Task: estimate the r²SCAN result for Mg5Ga4 (space group C2/m).
Answer: ε″ (interband, 3 eV) 13 and ε″ (interband, 5 eV) 2.8